r2SCAN meta-GGA run on Sr2AlGe3(10-12) surface in #156 finished: surface energy = 0.6 J/m2
r²SCAN+rVV10 run on ilmenite-type CuVO3 in #148, neutral O vacancy (Vac(O)), oxygen chemical potential at its upper limit finished: defect formation energy = 4.1 eV